Computed values

Calculations on diffusion of interstitial Fe in beta-Si3N4 (path: the lowest for long-range travel along one line, charge +1) with DFT-r2SCAN (remark: not checked against measurements) yield a migration barrier of 0.54 eV and a migration volume (positive if pressure raises the barrier) of 0.7 Å³.

With r²SCAN on HSE06 geometries, we obtain for the point defect V_Zn in ZnGaInO4 in P2/m (Ga and Zn ordered in rows, charge -1, spin 1/2, about Cs symmetry, nucleus: In with 6 O at 2.13 to 2.21 Å, 2.2 Å from the atom with the most spin) (remark: this charge is never the stable one; the isotropic part lacks core polarization) an isotropic ¹¹⁵In hyperfine coupling a of -140 MHz and an axial ¹¹⁵In hyperfine coupling b (A∥ = a + 2b) of -1.07 MHz.

Calculations on an adsorbed OH layer on Mo–N-terminated β-phase Mo2N(001) (A = 1.08 nm²) with rev-vdW-DF2 yield a work function (0.9 per nm²) of 4.18 eV, a mean Bader charge per adsorbate (0.9 per nm²) of -0.60 e, a work function (3.7 per nm²) of 4.47 eV, a mean Bader charge per adsorbate (3.7 per nm²) of -0.56 e, a work function (5.6 per nm²) of 4.59 eV and a mean Bader charge per adsorbate (5.6 per nm²) of -0.55 e.

With HISS, we obtain for interstitial Fe next to interstitial H in diamond cubic Si in Fd-3m (net spin 2 μB at charge +1 and 3 μB at charge 0, in a metastable form at charge 0) (remark: such values missed their lab check) a vertical emission energy if radiative (electron capture at charge +1) of 0.07 eV, a vertical photoionization energy (electron release from charge 0) of 1.04 eV, a vertical emission energy if radiative (hole capture at charge 0) of 0.38 eV and a vertical photoionization energy (hole release from charge +1) of 1.35 eV.

Calculations on Pt2Mo3N in P4132 (relaxed using the r2SCAN functional) with r²SCAN + Boltzmann transport with a constant relaxation time (remark: this method missed its lab check on Hall coefficients for a constant mean free path) yield an ordinary weak-field Hall coefficient at 295 K (negative if electron-like) of -10.2 ×10⁻¹⁰ m³/C.

Calculations on one impact of a neutral 15 eV He atom on pristine tungsten (100) surface (incident along the normal, on a line that passes 0.19 Å from W 1.5 Å below the top and 0.21 Å from W 4.7 Å below the top, slab at 0 K) with r²SCAN molecular dynamics (remark: not checked against measurements; one trajectory, not a mean) yield a kinetic energy of the reflected He of 13.89 eV, a share of its energy that the reflected He keeps of 92.6 %, an exit angle of the reflected He (from the normal) of 27 degrees and a scattering angle of the reflected He (from its incident direction) of 153 degrees.

With r²SCAN+rVV10 on rescaled rev-vdW-DF2 geometries, we obtain for the Ni/Si-terminated NiSi(111) slab with In substituted for one of its top-layer Si atoms (b < a < c setting) (remark: the same calculation in rev-vdW-DF2 missed its lab check on pure metals) a substitution energy (In taken from gaseous InH3 minus 3/2 H2, Si returned to solid Si) of -1.98 eV and a segregation energy (from the like site 4.9 Å deep, negative if this site is favored) of -1.21 eV.

Calculations on the gas-phase reaction Al(CH3CH(CH2)CH3)2(Me-amd) → Al(CH3CH(CH2)CH3)(Me-amd)(CH3) + CH3CHCH2 (Me-amd: N,N'-dimethylacetamidinate) with transition-state theory on CCSD(T)//PBE0-D3(BJ) with Lindemann falloff (remark: the same calculation in ωB97M-V missed its lab check on main-group rates) yield a log10 of the rate constant in s⁻¹ (300 °C, in 100 Pa of N2) of -7.6.

With DFT-r2SCAN, we obtain for B_Si–N_O in α-quartz SiO2 in P3221 (charge +1, C1 symmetry, atom: the defect's N, with 1 O, 1 B and 1 Si as neighbours) a single-atom (Einstein) wavenumber (stiffest axis, with all other atoms held) of 920 cm-1, a single-atom (Einstein) wavenumber (middle axis, with all other atoms held) of 808 cm-1 and a single-atom (Einstein) wavenumber (softest axis, with all other atoms held) of 432 cm-1.

Calculations on monoclinic P21/c ZrO2 doped with 6.25% Ce on the cation sites (Zr30Ce2O64 SQS supercell, one configuration, matched to the polar phase's (001) plane at -3% biaxial strain, own lowest-energy orientation) with DFT (LDA) (remark: not checked against measurements; the monoclinic phase is strongly distorted) yield a shortest edge of the pseudocubic cell of 4.892 Å, a middle edge of the pseudocubic cell of 5.072 Å and a longest edge of the pseudocubic cell of 5.424 Å.

Calculations on a 5-layer stack of BN in Ab Bc Ab Bc Ab stacking (stacking listed bottom to top, anions in uppercase) with DFT (LDA) (remark: not checked against measurements) yield a lattice constant (fixed at the lone layer's) of 2.489 Å, an electrostatic potential step (vacuum above minus below) of 0.0 mV and an out-of-plane 2D polarization (positive upward) of 0.000 pC/m.

With r²SCAN+rVV10, we obtain for atomic H adsorbed on bare monoclinic HfO2(-111) (adsorbate loading of 0.76 per nm²) a deformation energy of the surface of 1.88 eV, an interaction energy of the deformed adsorbate and surface of -3.16 eV, a nonlocal dispersion term of the adsorption energy of -0.07 eV, a zero-point energy change on adsorption of 0.30 eV and a highest harmonic wavenumber of the adsorbate of 3704 cm-1.

Calculations on a C atom (bonded to H and 2 C, and to Ru of the surface; one of 3 alike) of intact adsorbed benzene on pristine ruthenium (0001) substrate (coverage = 0.99/nm2) with RPBE ΔSCF on r²SCAN+rVV10 geometries (remark: its lab check passed, but had no case like this) yield a core-level C 1s binding energy (from the Fermi level, calibrated to one measured line) of 284.23 eV.

Calculations on a Si atom (bonded to 4 C) of gaseous vinyltrimethylsilane (SiMe3(vinyl)) (in the isolated-molecule limit) with RPBE ΔSCF on r²SCAN+rVV10 geometries yield a core-level Si 2p3/2 binding energy (from the vacuum level, calibrated to one measured line) of 105.68 eV and a core-level Si 2p3/2 binding-energy shift (relative to Si bonded to 4 H in gaseous SiH4) of -1.42 eV.

With PBEsol on rescaled r²SCAN geometries, we obtain for the O-O pair (O off-centre on a vacant Ni site) in NiAl in Pm-3m (CsCl type structure, 108-site supercell, 4.14 Å apart, on lattice sites 4.96 Å apart, sharing 1 host neighbour, each O beside 4 Al and 1 Ni) (remark: not checked against measurements; may include binding to the vacancy beside O; the interaction reaches far, so further shells and periodic images may matter) a binding energy (positive if they attract) of 0.197 eV.

With r²SCAN on r²SCAN+rVV10 geometries, we obtain for a Si atom (in C2H6Si; bonded to 2 C, and to 3 Rh of the surface) of reacted SiMe3Cl (split into C2H6Si (on Rh), CH3 (on Rh) and Cl (on Rh)) on pristine rhodium (111) substrate (coverage = 1.01/nm2) (remark: other products may be lower) a Bader charge of Si (ground state) of 2.13 e, a Bader charge of Si (with the core hole, counting its charge) of 0.98 e and an adsorbate's gain of Bader electrons with the core hole (which overstates the charge transfer) of 1.51.